Computed values

first-order quasi-harmonic phonons in HSE06 (with r2SCAN's k-mesh correction) gives CuPN2 (I-42d) a largest principal thermal expansion coefficient α<sub>max</sub> (HSE06, 300 K) of 13.0 ppm/K.